Calculated properties

Formula; Case; Method; Remark; Harmonic wavenumber of the lowest mode in the band [cm^-1]; Highest harmonic frequency in the band [cm^-1]
α-cristobalite SiO2(101) with 4.9 single silanols per nm²; "band of the bend of CH bonded to two C and Hf (mixed with the C-C stretch of CH bonded to two C and Hf; the highest in wavenumber of 6 such; 2 modes per cell) at the reacting site after the step O-Hf(C5H5)(NMe2)2* → O-HfH(C5H5)(NMe2)* + MeN=CH2 (earlier: HfCp(NMe2)3 binds at O-H and loses NMe2 as HNMe2), 1.6 nm² cell"; r²SCAN+rVV10; "such values missed their lab check in r2SCAN+rVV10; the product may have lower forms"; 1457; 1464